| Formula | Case | Method | Remark | E_ads − E_ads(clean surface), positive if weaker [eV] |
|---|---|---|---|---|
| atomic N on acac-precovered Ir(111) (3.1 acac/nm²) | 1.61 nm² cell, acac: acetylacetonate | RPBE//rev-vdW-DF2 | the same calculation in rev-vdW-DF2 missed its lab check on clean surfaces; the layer rearranges into a lower form than its reference; the search may have missed a lower arrangement of the layer; the clean surface's cell may differ in width | 0.37 |